First-principles data

Within PBE+D3(BJ), a freestanding sheet of CuSr2O2I2 in I4/mmm, No. 139 (2 layers) is found to have a mean nearest-neighbor separation of 2.565 Å, a height difference Δz between the highest and lowest atoms of 16.61 Å and an average interlayer distance d of 9.793 Å.

Within PBEsol, corundum-type Ti2O3(0001) surface (9.3 Å film) is found to have a surface energy of 1.84 J m⁻².

Within HSE06@PBE, Cs2GeF6 in P-3m1, No. 164 is found to have a theoretical energy gap of 8.53 eV.

Within r2SCAN+D3(BJ), a freestanding sheet of alpha-AgF2 (1 layer) is found to have a cleavage energy of 0.69 J m⁻².